Calculated properties

HgMg2S2Se (R3m, No. 160)
functional: hybrid DFT (HSE06)
mean atomic volume: 24.9 Å^3/atom

Hf2VPd2 (I4/mmm)
functional: hybrid DFT (HSE06)
mean atomic volume: 17.8 Å^3/atom

MgCd4SSe4 (Imm2, No. 44)
functional: DFT (r2SCAN)
mean atomic volume: 27.5 Å^3/atom

CsKWO2F4 (Cm, No. 8), (001) plane strained biaxially by -1.5%
functional: rev-vdW-DF2
mean atomic volume: 17.3 Å^3/atom

barium carbide BaC2 (C2/c, No. 15)
functional: SevenNet-0 (machine-learned potential)
remark: doubtful: it relaxed to a cell whose proportions differ from the given one's by over 8%
mean atomic volume: 23.6 Å^3/atom

Tl3H2F (Immm, No. 71), at 1.5 gigapascals
functional: HSEsol+SOC
remark: doubtful: it relaxed to a cell whose proportions differ from the given one's by over 8%
mean atomic volume: 16.8 Å^3/atom

Zr-Ir compound Zr2Ir (I4/mmm, No. 139)
functional: DFT-PBEsol
mean atomic volume: 18.7 Å^3/atom

InAl2NAs2 (I-4m2, No. 119), (001) plane strained biaxially by +3%
functional: MS2
mean atomic volume: 19.4 Å^3/atom